Calculations on ordered W0.5Mo0.5SeS in P-3m1 (at 300 K) with r2SCAN+rVV10 yield a phonon thermal conductivity in the a direction inside one 100 nm grain of 31 W m-1 K-1, an intragranular κ_lat along the b axis (grain size 100 nm) of 31 W m-1 K-1 and a lattice thermal conductivity along the c axis within a single 100 nm grain of 0.58 W m-1 K-1. Calculations on BaZnP2O7 in P-1 (at 300 K) with DFT (r2SCAN) yield a phonon thermal conductivity in the a direction inside one 100 nm grain of 1.8 W m-1 K-1, an intragranular κ_lat along the b axis (grain size 100 nm) of 0.87 W m-1 K-1 and a lattice thermal conductivity along the c axis within a single 100 nm grain of 1.4 W m-1 K-1. Calculations on Bi2Se3 in P-3m1 (at 300 K) with r2SCAN+rVV10 yield a phonon thermal conductivity in the a direction inside one 100 nm grain of 2.0 W m-1 K-1, an intragranular κ_lat along the b axis (grain size 100 nm) of 2.0 W m-1 K-1 and a lattice thermal conductivity along the c axis within a single 100 nm grain of 0.37 W m-1 K-1. With DFT (r2SCAN), we obtain for GdAl3(BO3)4 in R32 (at 600 K) a phonon thermal conductivity in the a direction inside one 100 nm grain of 4.8 W m-1 K-1, an intragranular κ_lat along the b axis (grain size 100 nm) of 4.8 W m-1 K-1 and a lattice thermal conductivity along the c axis within a single 100 nm grain of 4.4 W m-1 K-1.